Simulation summary

Crystal & Symmetry & Method & Magnetic moment per atom [μ_B/atom] \\
\hline
AgPbCl$_{3}$ & R3c & r2SCAN+rVV10 & 0.00 \\